Simulation summary

formula	symmetry	functional	result	expt.
Y4GeSb2Se	P2/m	r²SCAN+rVV10	field gradient Vzz (Ge) -0.90 ×10²¹ V/m²; field gradient's asymmetry (Ge) 0.20; quadrupole coupling size (Ge) 4.25 MHz; highest NQR line (Ge) 0.706 MHz; field gradient Vzz (Se) 2.57 ×10²¹ V/m²; field gradient's asymmetry (Se) 0.88	-
Pd₃RhZr₈	P4/mmm	r²SCAN	mean Bader charge (Rh) -1.70 e; mean Bader charge (Pd) -1.54 e	-
ZnPt₆La₂	P3̄m1	r²SCAN	elastic constant (C11) 243 GPa; elastic constant (C12) 107 GPa; elastic constant (C13) 118 GPa; elastic constant (C33) 187 GPa; elastic constant (C44) 25.6 GPa; elastic constant (C14) 12.9 GPa	-
Rh₃NiTi₄	P4/mmm	r²SCAN	wavelength (dip in reflectance) 560 nm; reflectance (dip in reflectance) 41 %	-
Ni₁₇Co₁₂	I4̄3m	r²SCAN+SOC	orbital moments (spins along a, Co) 0.062 μB	-
Ga₂ZnPtLa	Imm2	r²SCAN	absorption of a small sphere in water (400 to 700 nm) 20 μm²/μm³; absorption of a small sphere in water (700 to 1350 nm) 4.6 μm²/μm³	-
IrPS	Pca2₁	r²SCAN	energy above hull 0.0 meV/atom; cohesive energy 5.37 eV/atom; density 9.30 g/cm³; formation energy with spin-orbit coupling -0.874 eV/atom	IrPS (pyrite type): density 9.4 g/cm³ (298 K, X-ray density)
Ir₃Hf₂Sc	P4/mmm	r²SCAN	interband ε2 (0.5 eV) 44; interband ε2 (0.75 eV) 30; interband ε2 (1 eV) 25; interband ε2 (1.25 eV) 22; interband ε2 (1.5 eV) 19; interband ε2 (2 eV) 19	-
Zn₃RhSc₄	Pmmm	r²SCAN	permittivity at 633 nm (ε1) -1.0; permittivity at 633 nm (ε2) 15	-
ZnBi₂Se₄	C2/m	r²SCAN shifted to the HSE06 gap+SOC	refractive index at long wavelengths 3.94; electronic permittivity 15.5; refractive index at 589 nm 5.06; birefringence at long wavelengths 0.441; birefringence at 589 nm 0.869; onset of direct absorption at 1 per μm 1.22 eV	-
Ni₄Ca₂As₃P	P4̄m2	r²SCAN	unscreened plasma energy of free electrons 3.89 eV; least unscreened plasma energy over polarisations 3.11 eV; lowest plasmon 17.56 eV; plasmonic quality −ε1/ε2 at 633 nm 0.54; sunlight absorbed by an opaque piece 42 %; daylight through a 10 nm film 45 %	-
Co₂Fe₃TiP₆O₂₄	R3	r²SCAN+U	electron mass (in the ab plane) 21 m_e; electron mass (along c) 8.0 m_e	-